Crystal	Space group	System	Functional	Remark	Result
monoclinic Bi2(SeO4)(TeO3)2	C2/c, #15	-	DFT (r2SCAN)	-	average phonon frequency of the Bi atoms 97 cm-1; average phonon frequency of the Te atoms 183 cm-1; average phonon frequency of the Se atoms 325 cm-1; average phonon frequency of the O atoms 408 cm-1
MgB2C2	Pnnm	at 600 K	DFT (r2SCAN)	-	lattice thermal conductivity (κl) along [100] 34 W/m·K; b-direction phonon thermal conductivity kph 5.6 W/m·K; lattice part of the thermal conductivity along c 50 W/m·K
Li2La2Si3	Cmcm	-	r2SCAN + spin-orbit coupling	The undoped crystal's own electrons and holes change the coefficient by 10 μV/K or more up to 10²⁰ per cm³ at 300 K, up to 10²¹ at 600 K and up to 10²¹ at 900 K, and the second set's often at heavier doping and lower temperature too. Those values, of which some even have their sign reversed, hang on the overlap, and on giving electrons and holes the same relaxation time. r2SCAN can close a real gap. HSE06 gives these bands no gap	intrinsic c-axis thermopower at 300 K -11 μV K⁻¹; intrinsic c-axis thermopower at 600 K -10 μV K⁻¹; intrinsic c-axis thermopower at 900 K -6 μV K⁻¹
MgIn2Te4	I-4	-	r2SCAN+rVV10	-	rms displacement of Mg along c at 298 K 0.143 Å; rms displacement of Mg perpendicular to c at 298 K 0.138 Å; rms displacement of In along c at 298 K 0.126 Å; rms displacement of In perpendicular to c at 298 K 0.135 Å; rms displacement of Te along c at 298 K 0.127 Å; rms displacement of Te perpendicular to c at 298 K 0.129 Å
HfS2	R-3m	-	r2SCAN+rVV10	-	cohesive energy with SOC 5.95 eV per atom
BaGd2O4	Pnma	-	DFT (r2SCAN)	-	highest phonon frequency ω_max 565 cm-1; maximum ωLO(Γ) 564 cm-1; phonon band centre 250 cm-1; Debye characteristic temperature from the first moment of the phonon spectrum 480 K; maximum phonon gap width Δω_max 38 cm-1; ZPVE 46.5 meV/atom
monoclinic Hf2TeS6	C2/m, #12	-	r2SCAN + spin-orbit coupling	The undoped crystal's own electrons and holes change the coefficient by 10 μV/K or more up to 10¹⁸ per cm³ at 900 K, and the second set's often at heavier doping and lower temperature too. Those values hang on the gap, and on giving electrons and holes the same relaxation time. r2SCAN usually makes a gap too narrow. HSE06 gives these bands a gap of 1.75 eV	undoped electrical conductivity over relaxation time at 900 K 0.0029 ×10¹⁸ per Ω m s
tetragonal Cu3VO4	I-42m, #121	-	DFT (r2SCAN)	-	isotropic average of the electronic dielectric tensor 10.04